First-principles data

compound	symmetry	case	theory	remark	result
decomposition of surface-bound C₂H₂ to surface-bound CHC and H on Mo(110) with 10.7 coadsorbed O atoms per nm²	-	1.12 nm² of surface per periodic cell	optB88-vdW//rev-vdW-DF2	the same calculation in rev-vdW-DF2 missed its lab check on clean surfaces' barriers; the layer has a lower arrangement that the search missed; the layer rearranges into a higher form than its reference, and a lower one may exist; any barrier to entering the layer is left out	apparent activation energy relative to the gas-phase reactant -1.66 eV
bare W(110) slab	-	reaction Ru(tmm)(CO)3 → Ru(tmm)(CO)3* (between the inhibitors; Ru(tmm)(CO)3 = tricarbonyl(trimethylenemethane)ruthenium) at a full inhibitor layer of ethanol (bound by EtOH → C2H5O* + ½ H2; 6.7 per nm²), less one molecule per cell,, cell footprint 1.48 nm²	r²SCAN+rVV10	not checked against measurements; a structure isn't fully relaxed; the inhibitors move aside, over an unknown barrier; the reference layer relaxed to a lower form; the top may be a constrained point on the way into the layer	transition-state energy relative to the separated reactants 0.84 eV; barrier height measured from the adsorbed state 1.26 eV
m-ZrO₂	-	Re at the Zr position (ReZr), total magnetic moment 0 μB for q = -3 and 1 μB for q = -4, metastable configuration at q = -3	HISS	one charge is never the lowest (negative U); a lower electronic state was found; the host also self-traps holes; such values missed their lab check	luminescence band width at 0 K for capture of a hole by the defect with charge -4 0.51 eV
Sc₂Ni₂In	P4/mbm	r2SCAN lattice parameters and atomic positions	HSE06 + Boltzmann transport with a constant mean free path	the same calculation in r2SCAN missed its lab check; so anisotropic that a polycrystal's value can lie far from the mean	Hall carrier density at 295 K from the absolute value of the average Hall coefficient 0.481 ×10²² cm⁻³; carrier Hall mobility normalised to a mean free path of 1 nm at 295 K 6.04 cm²/(V s)
ZnInGaO4	R3m	B on Zn's site, ordered model, charge +1, no free-carrier scattering, 1e20 defects/cm³	r²SCAN + T-matrix and Boltzmann transport	this method missed its lab check on dopants that give free carriers; the defect's scattering is probably a little low; the real, disordered material conducts heat much less well	mean phonon scattering rate at 0.5 THz due solely to defect-induced IFC changes 0.022 ns⁻¹; mean phonon scattering rate at 1 THz due solely to defect-induced IFC changes 0.43 ns⁻¹; mean phonon scattering rate at 1.5 THz due solely to defect-induced IFC changes 3.4 ns⁻¹; mean phonon scattering rate at 2 THz due solely to defect-induced IFC changes 34 ns⁻¹; mean phonon scattering rate at 3 THz due solely to defect-induced IFC changes 75 ns⁻¹; mean phonon scattering rate at 4 THz due solely to defect-induced IFC changes 94 ns⁻¹
monoclinic HfO₂	P2₁/c	P at the Hf position (PHf), minimum-energy configuration at every charge state	hybrid DFT (HSE06)	not checked against measurements	ΔE^f (q = +1, E_F = E_v, hydrostatic, ΔV/V_0 = -1.5%) 64 meV; ΔE^f (q = +1, E_F = E_v, hydrostatic, ΔV/V_0 = +1.5%) -92 meV; formation energy at -2% (001) biaxial strain relative to the unstrained crystal, charge state +1, Fermi level at the valence band maximum -217 meV; formation energy at +2% (001) biaxial strain relative to the unstrained crystal, charge state +1, Fermi level at the valence band maximum -104 meV; strain-induced shift in formation energy for charge state q = +1 with E_F at the valence band maximum, uniaxial stress along [100], ε = -1% 37 meV; strain-induced shift in formation energy for charge state q = +1 with E_F at the valence band maximum, uniaxial stress along [100], ε = +1% -53 meV
aqueous Hf-O scission with F⁻ as the etching species (Hf(OH)₃-OHf(OH)₃ cluster for HfO₂)	-	no further explicit waters, etchant at 1 mol/L, a path on which the metal first binds the new group	ωB97M-V/SMD//B3LYP-D4	this method missed its lab check; includes the metal's uptake of water; the metal may hold too few waters; with so few waters the separated reactants lie too high, so the etchant seems too reactive; forms with a further bridge, which can be much lower, were left out	ΔG_RC relative to isolated reactants (T = 25 °C) -40.4 kJ mol⁻¹; ΔG_TS1 relative to the sum of the isolated reactants (Hf–F bond making, T = 25 °C) -26.9 kJ mol⁻¹; relative free energy ΔG of IM1 at 25 °C (bond still intact, new ligand other than water at the metal centre, separated reactants taken as zero) -107.8 kJ mol⁻¹; TS2 free energy referenced to the free reactants (H-transfer step, T = 25 °C) 5.8 kJ mol⁻¹; relative Gibbs energy ΔG of INT2 (bond uncleaved, incoming non-water group bound to the metal, 25 °C, separated reactants as zero) -54.5 kJ mol⁻¹; ΔG‡ for Hf-O bond cleavage via TS3 measured from the separated reactants at 25 °C 1.0 kJ mol⁻¹
bare (100) face of TiN vs. amorphous SiO₂ with 4.1 OH per nm²	-	initial uptake of tetrakis(dimethylamido)molybdenum after the inhibitor (dimethylamino)trimethylsilane (100 Pa; a full layer wherever it stays), gas-phase precursor at a pressure of 10 Pa	transition-state theory on optB88-vdW//r²SCAN+rVV10 (no better than guessing on published processes)	r2SCAN+rVV10 missed its lab check on sticking probabilities; first steps on ideal surfaces, not a film's selectivity; one patch of a glass that a learned potential made; the slab has a lower form; this approach missed its lab check on selectivity; uptake on SiO2 is rough; uptake on TiN(100) may be too high	log₁₀(r(TiN(100))/r(SiO₂)), T = 150 °C 31.6; log₁₀(r(TiN(100))/r(SiO₂)), T = 250 °C 27.2
CoCp(CO)2 adsorbed on Si-terminated CoSi2(111) precovered with 16.1 Si per nm²	-	1.49 nm² cell	rev-vdW-DF2	this method missed its lab check on clean surfaces	surface binding energy of the adsorbate, E_b (negative if bound) -0.86 eV; shift in adsorption energy vs. the clean surface (positive if weaker) 0.46 eV
a-In–Ga–Zn–O with cation ratio In:Ga:Zn = 10:1:1	-	O atom (bonded to 2 In and 1 Zn; to 3 In and 1 Zn without the defect; 2.51 Å from the defect) at interstitial H (charge -1; as a hydroxyl; nearest metals In at 2.5 Å, In at 2.6 Å, In at 2.8 Å, In at 2.8 Å and Zn at 3.4 Å)	HSE06 on r²SCAN geometries	such values missed their lab check; a learned potential made the glass; it may ionize in a larger cell; metals trap two of the electrons, and in HSE06 such forms are almost never as stable as charge +1	C_Q (e²qQ/h) of ¹⁷O 3.64 MHz
chd adsorbed on Si-terminated Mo5Si3(110)	-	chd: 1,3-cyclohexadiene	r²SCAN+rVV10//rev-vdW-DF2	the same calculation in rev-vdW-DF2 missed its lab check	surface binding energy of the adsorbate, E_b (negative if bound) -2.03 eV; reaction energy of formation from gaseous CH₄ and gaseous H₂ 5.37 eV
clean Si(001)-2×1 whose outermost atomic layer is Ge	-	reaction Ge2H6(g) → GeH3* + GeH3* (dissociative adsorption; the two halves go to facing atoms of two dimer rows) at whichever two nearby dimer atoms give the lowest path (bare Ge and bare Ge), cell cross-section 2.36 nm² parallel to the surface	r²SCAN+rVV10	-	Ge-Ge distance at the transition state (a bond that the reaction forms, shorter of two) 2.73 Å; Ge-Ge distance at the transition state (a bond that the reaction forms, longer of two) 2.91 Å; transition-state interatomic distance of the Ge–Ge bond broken in the reaction 2.68 angstrom; lower bound on the TS imaginary frequency 116 cm^-1